Calculated properties

RuPdSi2 (space group Pmc21) | DFT-PBEsol | volume 13.8 Å³ per atom
tetragonal ordered Mg0.5Zn0.5Se0.5S0.5 (space group I4_1md, #109) | PET-MAD-S 1.6 (machine-learned potential) | volume 18.3 Å³ per atom
rhombohedral Ge4MgSSe4 (space group R3m, #160) | SOGGA11 | volume 20.3 Å³ per atom
RuAu3 (space group Pm-3m) | PET-OMat-S (machine-learned potential) | volume 17.0 Å³ per atom